| compound | method | remark | solute segregation energy from the preferred site in bulk ruthenium (negative for binding) [eV] |
|---|---|---|---|
| B diffusing along the (101̄2)[12̄10] STGB of hcp Ru | DFT (r2SCAN) | this method missed its lab check | -0.96 |